Compound	Case	Theory	Remark	Log10 of the prefactor of the reaction from the adsorbed state in s⁻¹ (250 °C)	Log10 of the rate constant of the reaction from the adsorbed state in s⁻¹ (250 °C)
clean Cu(111) surface	reaction [C4H9S]* + Hf(MeCp)2Me2 → Me* + [C4H9S]Hf(MeCp)2Me (Hf(MeCp)2Me2 = dimethylbis(methylcyclopentadienyl)hafnium) at a full inhibitor layer of butanethiol (bound by BuSH → C4H9S* + ½ H2; 6.1 per nm²), 1.48 nm² supercell, gas pressure 10 Pa	transition-state theory on r2SCAN+rVV10	not checked against measurements; a structure isn't fully relaxed; a surface atom is drawn up, over an unknown barrier; an inhibitor lifts off the surface, over an unknown barrier; from a constrained structure, not a true saddle; its electronic state is in doubt; with estimated vibrations	12.2	-28.7